With vdW-DF2, we obtain for Co1 Ni2 (C2/m, monoclinic) ([010] axis strained uniaxially by -1%) a density of electronic states g(E) within roughly 0.2 eV on either side of the Fermi level of 1.052 states/eV per atom, a spin polarization P close to the Fermi level of -70.95 % and a maximum local spin moment of 1.592 μ_B.
Calculations on Cr1 Mo1 Ni12 Pt2 (Cmmm, orthorhombic) with PBEsol yield a density of electronic states g(E) within roughly 0.4 eV on either side of the Fermi level of 1.419 states/eV per atom, a spin polarization P close to the Fermi level of 14.65 % and a maximum local spin moment of 1.555 μ_B.
Calculations on Al1 Ga2 In1 Sb4 (I-4, tetragonal) with PBEsol yield a volume of 30.2 Å³ per atom.
Calculations on Ge6 Se5 Te1 (C2/m, monoclinic) ((010) biaxial strain, ε = -3%) with MACE-MPA-0 (machine-learned potential) yield a strain energy of 8.702 meV/atom and a mean biaxial stress (tension positive) of -2.268 GPa.